Computed values

Calculations on a 2D sheet of monoclinic LuInI$_6$ (C2, monoclinic) (1 monolayer) with mBEEF yield a theoretical bandgap energy of 2.3 eV.